At the rev-vdW-DF2 level, subsurface interstitial N under the Si-terminated NbSi2(10-12) surface (the most weakly bound atom of an adsorbed layer of 9.8 N atoms/nm² (10 per cell), with the others left on the surface, most stable site up to 2.15 Å deep) (remark: the layer reconstructs the surface, and other reconstructions may be lower) shows a height of the nitrogen atom over the uppermost atoms of the pristine surface of -1.03 Å, a r(N–nearest Si) of 1.76 Å, a r(N–nearest Nb) of 2.09 Å, a minimum separation between this N and the remaining N adatoms of 2.51 Å and a Bader net atomic charge Q(N) of -1.96 e.

At the r²SCAN-D4//ωB97X-D3(BJ) level, the product complex of the gas-phase ligand exchange MoO2F2 + Al(N(CH3)2)3 → MoO2(N(CH3)2)F + Al(N(CH3)2)2F (singlet) (remark: not checked against measurements) shows an enthalpy relative to the separated reactants at 298 K of -267.0 kJ mol⁻¹.